Computed values

compound; space group; case; functional; remark; result
atomic H on the Al-terminated Al3Ta(110) surface; -; 1.4 H atoms/nm², most stable site; BEEF-vdW on rescaled rev-vdW-DF2 geometries; the same calculation in rev-vdW-DF2 missed its lab check on pure metals; adsorption energy (H taken from gaseous ½ H2, negative if exothermic) 0.13 eV
Cl at the Σ5 (310)[001] symmetric tilt grain boundary in fcc Rh; -; substituting for Rh, 1.09 solute atoms per nm²; r2SCAN + Landauer transport; "this method missed its lab check on pure metals' clean boundaries; the solute changed the boundary's structure; may not be converged"; "specific resistance added to the clean boundary's -0.013 fΩ m²; specific resistance 0.511 fΩ m²; mean electron reflection probability 54.7 %; Landauer conductance per area 1.071 ×10¹⁵ S/m²"
interstitial O at the B20 CoSi(001)/N-terminated TiN(111) interface; -; A = 1.15 nm² per solute, coincidence lattice of 6:15 surface meshes, azimuthal rotation 0°, TiN strained by 1.5% and -2.4%; DFT (r2SCAN); "this method missed its lab check; an idealized interface, with no sites tried inside the TiN; may not be fully relaxed; the host has moments that may be an artifact; the interface was relaxed in a higher electronic state"; "Rice-Wang change in the work of separation per solute atom (negative if embrittling) (solute on the CoSi fracture surface) -0.73 eV; change in the work of separation per area (solute on the CoSi fracture surface) -0.10 J/m²"
Cl/Si0.5Ge0.5(100)-(2×1) at a coverage of one Cl on each dimer atom; -; etch step (*Ge)2(*GeCl)SiCl → the surface without it + SiCl2(g) (SiCl2 leaving, with its neighbour's Cl), at the Si that starts bonded to Cl at 2.04, Ge at 2.38, Ge at 2.39 and Ge at 2.46 Å, whose 2.39 Å bond breaks, whose 2.38 Å bond breaks, whose 2.46 Å bond breaks, 1.22 nm² cell; RPBE//r2SCAN+rVV10; "r2SCAN+rVV10 missed its lab check on desorption; for the first to leave a perfect terrace; one random arrangement of the alloy"; "reaction energy (to the separated products) 2.41 eV; desorption energy of the gaseous product -0.26 eV"
trigonal Ta2N; P-31m; vacancy-mediated Co diffusion, substituting for Ta, as a complex with a vacant Ta site; PBEsol on r2SCAN geometries; "not checked against measurements; a lower path may be missing; activation energies built on it missed their lab check"; "migration barrier (within the (001) plane) 3.18 eV; upper bound on the migration barrier (in all three dimensions) 3.25 eV; top of the highest hop in which the guest moves (above the lowest guest-vacancy pair) 1.96 eV"
aqueous cleavage of the Si-H bond of Si(SiH3)(NH2)(OH)-H (a cluster model of silicon with nitrogen) by water; -; pure water, 3 explicit water molecules added, via the associative pathway; DLPNO-CCSD(T)/CBS//B3LYP-D4 plus ωB97M-V/SMD solvation; this method missed its lab check; "Gibbs energy of the reactant complex relative to the separated reactants (25 °C) 18.9 kJ/mol; Gibbs energy of the first transition state relative to the separated reactants (Si-O forms and 2 H transfers, 25 °C) 67.6 kJ/mol; Gibbs energy of the intermediate relative to the separated reactants (adduct, 25 °C) -1.7 kJ/mol; Gibbs energy of the second transition state relative to the separated reactants (Si-H breaks and 2 H transfers, 25 °C) 92.1 kJ/mol; Gibbs energy of the product complex relative to the separated reactants (25 °C) -87.2 kJ/mol"
InGaZnO4; P2/m; N on O's site, with its cations ordered, on the O site with 2 Ga + 2 Zn neighbours at a mean 2.03 Å, net spin 1 μB at charge 0 and 0 μB at charge -1; DD-r2SCAN; such values missed their lab check; emission width at 0 K (hole capture at charge -1) 0.45 eV
N on O's site in amorphous In-Zn oxide (In:Zn = 1:1); -; at an O site originally bonded to Zn at 1.93 Å, Zn at 1.95 Å, In at 2.05 Å, Zn at 2.18 Å; HSE06 (relaxed in HSE06); "a learned potential made the glass; not checked against measurements, and a related check on crystals missed; one site in one model"; "reaction energy of filling the O vacancy (negative if favourable) (from ½N2, charge 0 when empty and -1 when filled, Fermi level at the conduction band minimum) 1.43 eV; reaction energy of filling the O vacancy (negative if favourable) (from ½N2, charge +2 when empty and -1 when filled, Fermi level at the conduction band minimum) 1.78 eV"
Cl transfer from adsorbed SiH3Cl to the Mo/Si-terminated tetragonal MoSi2(110) surface to give SiH3* and Cl*; -; -; harmonic transition-state theory on r2SCAN+rVV10//rev-vdW-DF2; "the same calculation in rev-vdW-DF2 missed its lab check on barriers; it probably has a faster way to split"; "log10 of the forward rate constant in s⁻¹ (200 °C) 11.4; log10 of the forward rate constant in s⁻¹ (300 °C) 11.6; log10 of the forward rate constant in s⁻¹ (400 °C) 11.8; log10 of the backward rate constant in s⁻¹ (300 °C, per site at unit coverages) 10.5; log10 of the reaction probability per collision from the gas (300 °C) 0.0"
GaH3 + AsH3 dissociation channel of the isolated GaH3(AsH3) molecule; -; -; ωB97M-V//ωB97X-D3(BJ); not checked against measurements; bond dissociation energy at 0 K 0.33 eV
coherently strained Al0.25Ga0.75N on GaN(0001); -; mean line of the regular Ga atoms inside the Al0.25Ga0.75N in a stack; r2SCAN ΔSCF on HSE06 geometries; "one small model of the interface; the alloy is an ordered stand-in; includes this model's interface dipole"; difference of the Ga 2p binding energy from that of gaseous GaCl3 (the solid's counted from the valence band maximum of GaN, and the gas's from the vacuum level) -10.46 eV
scission of SiF2N(CH3)2* into SiFN(CH3)2* and F* on Si-terminated MnP-type RhSi(011) (cell axes ordered b < a < c); -; -; rev-vdW-DF2; this method missed its lab check; activation barrier from the adsorbed reactant 0.62 eV
Si; Fd-3m; ordered alloy formed by replacing 1 out of every 16 Si atoms with As, charge-neutral Si15As cell with F-43m symmetry, under [111] uniaxial tensile stress, remaining stresses zero; DFT (r2SCAN); -; "transverse strain (perpendicular to the load and to [1-10], at 1% tensile strain) -0.2 %; transverse strain (perpendicular to the load and to [1-10], at 2.5% tensile strain) -0.6 %; transverse strain (perpendicular to the load and to [1-10], at 5% tensile strain) -1.0 %; transverse strain (perpendicular to the load and to [1-10], at 7.5% tensile strain) -1.3 %; transverse strain (perpendicular to the load and to [1-10], at 10% tensile strain) -1.6 %; transverse strain (perpendicular to the load and to [1-10], at 12.5% tensile strain) -1.8 %"
(0001)-oriented α-Al2O3 with its surface hydroxylated to 15.3 bridging OH per nm²; -; "Cl atom (in Cl2HHfO; bonded to Hf; accepting an H bond from O; Cl-Hf 2.43 Å) of the adsorbed product of the step O-HfCl3* + H2O → O-HfCl2(OH)* + HCl (earlier: HfCl4 binds at O-H and loses Cl as HCl), 0.73 nm⁻² coverage"; PBEsol ΔSCF on r2SCAN+rVV10 geometries; "its lab check passed, but had no case like this; the product may have lower forms"; core-level Cl 2p3/2 binding energy (from the vacuum level of the adsorbate-free surface, calibrated to one measured line) 203.07 eV
the reaction CH3NH2* → CH3NH* + H* on Mo(111); -; -; RPBE//rev-vdW-DF2; not checked against measurements; reaction energy (each species adsorbed separately) -0.45 eV
tetragonal rutile SnO2; -; N at the O position, charge +1, spin 1, about Cs symmetry, nucleus: Sn with 5 O at 2.00 to 2.07 Å and 1 N at 2.16 Å, 2.16 Å from the atom with the most spin; DD-PBE0 on HSE06 geometries; "this charge is never the stable one; the isotropic part lacks core polarization"; "isotropic ¹¹⁹Sn hyperfine coupling a 196 MHz; axial ¹¹⁹Sn hyperfine coupling b (A∥ = a + 2b) 1.72 MHz"
the gas-phase ion-pair formation e⁻ + GeMe3(NEt2) → GeMe2(NEt2)⁺ + CH3⁻ + e⁻; -; -; ωB97M-V//ωB97X-D3(BJ); not checked against measurements; thermochemical threshold energy at 0 K 8.80 eV
the reaction AlClI* → AlI* + Cl* on Al/Co-terminated CoAl(110); -; -; r2SCAN+rVV10//rev-vdW-DF2; "this method puts whole depositions too far uphill; a bond is so stretched that an adsorbate may be little more than its pieces; the slab's lower magnetic state isn't used"; reaction energy (each species adsorbed separately) 0.51 eV
dehydrated a-SiO2 surface carrying free OH groups (1.4 per nm²) alongside strained, exposed Si atoms; -; "surface O atom (bonded to Si, and to O of the adsorbate; 0.5 Å below the adsorbate-free surface's top heavy atom) beside adsorbed atomic O, 0.69 nm⁻² coverage"; HSE06 ΔSCF on r2SCAN+rVV10 geometries; "its lab check passed, but had no case like this; one small patch, and a learned potential made the glass; the surface is metastable, as it has a lower form; a bond of the surface opens; less sure, as electrons probably drifted into a level that the hole pulls down"; "core-level O 1s binding energy (from the vacuum level of the adsorbate-free surface, calibrated to one measured line) 539.59 eV; core-level O 1s binding-energy shift (relative to the substrate's own line) 1.43 eV"
wurtzite AlN; P63mc; interstitial Mn, charge +1; DFT (PBEsol); -; "distance from Mn to N (the 3 nearest N) 2.10 Å; stretching force constant between Mn and N (the 3 nearest N) 7.7 eV/Å²; distance from Mn to Al (the 3 nearest Al) 2.19 Å; stretching force constant between Mn and Al (the 3 nearest Al) 11.0 eV/Å²; distance from Mn to N (the 4th to 6th nearest N) 2.22 Å; stretching force constant between Mn and N (the 4th to 6th nearest N) 3.1 eV/Å²"
Pca21-phase Hf0.5Zr0.5O2 with lanthanum on 6.25% of its cation sites, 1.56% of its O sites vacant to compensate and a further 3.12% vacant without compensation; -; cell and ions relaxed to zero stress, single Hf15Zr15La2O61 SQS cell, single-domain state, 1 along the long axis, 3 along P measured from the fluorite phase; r2SCAN+rVV10; not checked against measurements; "piezoelectric constant d33 -3.6 pm/V; piezoelectric constant d31 -1.8 pm/V; piezoelectric constant d32 -2.9 pm/V; piezoelectric constant d15 -3.4 pm/V; piezoelectric constant d24 6.1 pm/V; piezoelectric constant d33,f of a clamped film (along c) -5.13 pm/V"
monoclinic HfO2; -; Mo at the Hf position, net magnetization 2 μB (q = -2), 1 μB (q = -3); DD-r2SCAN; "one charge is never the lowest (negative U); such values missed their lab check"; vertical photoionization energy (electron release from charge -3) 1.76 eV
reaction H2O2 + In(OH)2(PH2)(H2O) → H2O + In(OH)2(OPH2)(H2O) in aqueous solution; -; solutes in molecular (undissociated) form, 1 M in pure water, implicit solvation only; LC-ωPBE-D3(BJ)/SMD//B3LYP-D4; checked against only a few measurements; Gibbs energy of reaction at 25 °C -300.1 kJ/mol
gaseous InCl(NH2); -; name: amidochloroindium; binary-encounter-Bethe (BEB) theory on Hartree-Fock orbitals with an ωB97M-V threshold; not checked against measurements; "peak total electron-impact ionization cross section 9.73 Å²; electron energy at the peak of the ionization cross section 74 eV"